* YGa3 (R-3m): r²SCAN energy of formation -0.57 eV per atom
* tetragonal Al4Au3Sr (P4/mmm): r²SCAN energy of formation -0.62 eV per atom
* TaZn8 (I4/mmm): r²SCAN energy of formation 0.04 eV per atom
* triclinic C16H12Cl2O4 (P-1): r2SCAN+rVV10 energy of formation -0.25 eV per atom
* cubic CoFeGeMn (F-43m): r²SCAN energy of formation -0.05 eV per atom
* BaLa2In2 (P4/mbm): r²SCAN energy of formation -0.51 eV per atom
* rhombohedral Au6SiSr2Zn (R-3m): r²SCAN energy of formation -0.52 eV per atom
* rhombohedral Ag4CaSb2 (R-3m): r²SCAN energy of formation -0.32 eV per atom